Simulation summary

[ωB97M-V//r2SCAN+rVV10] amorphous HfO2 film surface with an areal OH density of 6.7/nm², reaction [CH3O3S]* + HfCl4 → Cl* + [CH3O3S]HfCl3* at a full inhibitor layer of methanesulfonic acid (bound by MeSO3H + OH* → CH3SO3* + H2O; 4.2 per nm²), less one molecule per cell,, 1.19 nm² surface unit cell (remark: not checked against measurements; one patch of a glass that a learned potential made; other bonds change too; the reference layer relaxed to a lower form): transition-state energy (relative to the separated reactants) = -0.58 eV, activation barrier (from the adsorbed state) = 0.81 eV, reaction energy (from the separated reactants to the adsorbed products) = -1.05 eV
[RPBE//rev-vdW-DF2] scission of surface-bound RuCl2(CO)2 into surface-bound RuCl2(CO) and CO on Ru(0001): activation barrier from the adsorbed reactant = 0.52 eV
[r2SCAN-D4/SMD//B3LYP-D4] aqueous-phase F⁻ attack that cleaves the Si–N bond of the SiN_x model cluster Si(NH2)2F-NHSiH3, 4 additional explicit H₂O, etchant at 1 mol L⁻¹, alternative pathway (associative) rather than the lowest found (remark: this method missed its lab check; ωB97M-V's Si-N barriers are far below those from measured etch rates): Gibbs energy barrier at 25 °C (largest rise from the reactants or any minimum reached first) = 74.6 kJ/mol
[PBEsol on r2SCAN geometries] Rh atom occupying an Ta site in amorphous Ni50Ta50, average over sites (remark: not checked against measurements; a learned potential made the glass; only 2 sites gave a value; sites were chosen for an easy hop of the host's atom): binding energy to a neighbouring Ta vacancy (positive if they attract) = -0.44 eV, barrier to hop into a neighbouring Ta vacancy = 0.58 eV
[RPBE//rev-vdW-DF2] surface reaction MoO2Cl2(ads) → MoOCl2(ads) + O(ads) on the Mo/N-terminated (001) plane of β-Mo2N (remark: it probably has a faster way to split): activation barrier from the adsorbed reactant = 1.66 eV, energy of the transition state relative to the gas-phase reactant = -1.93 eV
[PBE0-D3(BJ)//ωB97X-D3(BJ)] the gas-phase dissociation Ti(vinyl)(OMe)3 → Ti(vinyl)(OMe)2 + OCH3 (remark: not checked against measurements): bond dissociation energy at 0 K = 4.11 eV
[r2SCAN+rVV10] Ba-alloyed SrTiO3 perovskite with 1 Ba on the Sr sublattice per 4 formula units, (001) film at +2% biaxial strain, space group Pmm2, pseudocubic axes a ≤ b (remark: not checked against measurements; functionals give different space groups; for one orientation of the dopants): lattice constant a = 4.003 Å, lattice constant b = 4.003 Å, lattice constant c = 3.868 Å, volume per formula unit = 61.96 Å³, mean bond angle at the anions that join octahedra = 172.1 degrees
[LAK on r2SCAN geometries] low-density non-crystalline InGaZnO4 (mass density 5.24 g/cm³), O atom (bonded to 2 Ga and 1 Zn; 3.94 Å from the defect) at an O vacancy (charge +2; the missing O was bonded to 2 Ga and 1 Zn; nearest metals Ga at 2.3 Å, Ga at 2.8 Å, Zn at 3.4 Å and In at 4.0 Å) (remark: such values missed their lab check; a learned potential made the glass): quadrupole coupling C_Q of ¹⁷O = 5.07 MHz
[r2SCAN+rVV10] ZnF2(110), ligand transfer F* + SiCl4 → Cl* + SiFCl3, which hands Cl to a top Zn atom (originally bonded to 5 F), 1.65 nm² cell: zero-point correction to the activation barrier (from the adsorbed state) = -0.02 eV, zero-point correction to the transition-state energy (relative to the separated reactants) = 0.00 eV, zero-point correction to the adsorption energy before reaction = 0.02 eV, zero-point correction to the reaction energy (from the separated reactants to the separated products) = 0.01 eV
[PBE0-D3(BJ)//ωB97X-D3(BJ)] splitting of a free BBr2(SH) molecule into neutral BBr(SH) and Br fragments (remark: not checked against measurements): bond dissociation energy at 0 K = 4.18 eV
[r2SCAN+rVV10//rev-vdW-DF2] cyclo[CH2CH2CH2CHCH] adsorbed on Al-terminated γ-TiAl(110) (remark: the same calculation in rev-vdW-DF2 missed its lab check on binding energies; the slab's lower magnetic state isn't used): harmonic free energy of adsorption at 10 Pa (200 °C) = 0.62 eV, harmonic free energy of adsorption at 10 Pa (300 °C) = 0.86 eV, harmonic free energy of adsorption at 10 Pa (400 °C) = 1.09 eV
[HSE06 ΔSCF on r2SCAN+rVV10 geometries] bare a-Al2O3 surface, surface Al atom (bonded to 5 O; 0.9 Å below the surface's top heavy atom) (remark: one small patch, and a learned potential made the glass): core-level Al 2p3/2 binding-energy shift (relative to the substrate's own line) = -0.22 eV